Computed values

VNi2AgS4 (P-42m) by r²SCAN => lowest zone-center optical phonon frequency (negative if imaginary) 58.74 cm^-1
NiZr2S4 (Cm) by TPSSh => calculated VBM–CBM gap 0.60 eV
Al2Co3Nb (P4/mmm) by GGA-PBEsol => lowest zone-center optical phonon frequency (negative if imaginary) 136.4 cm^-1
Na2H4O2BrI (Pmm2) by r²SCAN (remark: doubtful) => hole eff. mass (directional harmonic avg.) 1.062 m0